Simulation summary

[DFT-PBE] Ca5Ge (space group I4/mcm, tetragonal): volume = 35.2 Å³/atom
[r2SCAN+U] K3VO4 (space group Pnma), no spin: calculated least direct gap = 4.45 eV